First-principles data

reaction MoCp(CO)2(NO)(g) + 3 O2(g) → Mo(s) + 3 CO2(g) + HCN(g) + 3 CO(g) + 2 H2(g) by optB88-vdW//rev-vdW-DF2 (remark: this method missed its lab check, putting depositions too far uphill) → E_elec(products) − E_elec(reactants) -9.12 eV, ΔG at 200 °C with each gas at 1 bar -12.90 eV, ΔG at 300 °C with each gas at 1 bar -13.58 eV, ΔG at 400 °C with each gas at 1 bar -14.26 eV
reaction 2 RuAl(s) + Ru(dmbd)(CO)3(g) → Al2O3(s) + 3 Ru(s) + 13/2 C(s) + 5/2 CH4(g), dmbd: 2,3-dimethylbutadiene by rev-vdW-DF2 (remark: this method missed its lab check, putting depositions too far uphill) → E_elec(products) − E_elec(reactants) -11.06 eV, ΔG at 200 °C with each gas at 1 bar -11.17 eV, ΔG at 300 °C with each gas at 1 bar -11.17 eV, ΔG at 400 °C with each gas at 1 bar -11.16 eV